compound; system; functional; remark; energy required to break the bond at T = 0 K [eV]
gas-phase dissociation Ti(NMe2)3(OSiH3) → Ti(NMe2)2(OSiH3) + NMe2; -; B2GP-PLYP-D3(BJ)//ωB97X-D3(BJ); not checked against measurements; 3.57
the gas-phase dissociation Mn(SiH3)(CO)4 → Mn(SiH3)(CO)3 + CO; -; ωB97M-V//ωB97X-D3(BJ); "not checked against measurements; the double hybrid and the other functionals disagree; a ground state's spin is unsure"; 1.40
gas-phase dissociation MnCp(CO)2(PH3) → MnCp(CO)2 + PH3; -; PBE0-D3(BJ)//ωB97X-D3(BJ); "not checked against measurements; the double hybrid and the other functionals disagree; a ground state's spin is unsure"; 1.46
gas-phase dissociation SnMe3(iPr) → SnMe2(iPr) + CH3; -; CCSD(T)//ωB97X-D3(BJ); not checked against measurements; 2.99
gas-phase dissociation MnCp(CO)(CNMe) → MnCp(CNMe) + CO; CNMe: methyl isocyanide; ωB97M-V//ωB97X-D3(BJ); "not checked against measurements; a ground state's spin is unsure; spin-contaminated"; 0.77
the gas-phase dissociation TiCl3(hfac) → TiCl3 + hfac; hfac: hexafluoroacetylacetonato; B2GP-PLYP-D3(BJ)//ωB97X-D3(BJ); not checked against measurements; 4.13
gas-phase dissociation CrO2(NMe2)2 → CrO2(NMe2) + NMe2; -; ωB97M-V//ωB97X-D3(BJ); "not checked against measurements; the double hybrid and the other functionals disagree"; 2.11
the gas-phase dissociation As(iPr)3 → As(iPr)2 + iPr; -; ωB97M-V//ωB97X-D3(BJ); not checked against measurements; 2.43
gas-phase dissociation CoCl2(NCMe) → CoCl2 + MeCN; NCMe: acetonitrile; CCSD(T)//ωB97X-D3(BJ); not checked against measurements; 0.93
gas-phase dissociation Sb(SiMe3)Cl2 → Sb(SiMe3)Cl + Cl; -; ωB97M-V//ωB97X-D3(BJ); not checked against measurements; 3.35
gas-phase dissociation Pt(OH)(acac) → Pt(acac) + OH; acac: acetylacetonato; r2SCAN-D4//ωB97X-D3(BJ); not checked against measurements; 3.78
gas-phase dissociation TiCp(NMe2) → Ti(NMe2) + Cp; -; CCSD(T)//ωB97X-D3(BJ); "not checked against measurements; a ground state's spin is unsure"; 4.62
the gas-phase dissociation Al(MeCp)Me2 → Al(MeCp)Me + CH3; -; CCSD(T)//ωB97X-D3(BJ); not checked against measurements; 3.30
gas-phase dissociation YH(tBu)2 → Y(tBu)2 + H; -; ωB97M-V//ωB97X-D3(BJ); not checked against measurements; 3.18
gas-phase dissociation Cr(CO)4(CNMe) → Cr(CO)3(CNMe) + CO; CNMe: methyl isocyanide; ωB97M-V//ωB97X-D3(BJ); not checked against measurements; 1.53
MoCl₅(NiPr₂) → MoCl₄(NiPr₂) + Cl (gas phase); -; B2GP-PLYP-D3(BJ)//ωB97X-D3(BJ); "not checked against measurements; spin-contaminated"; 0.95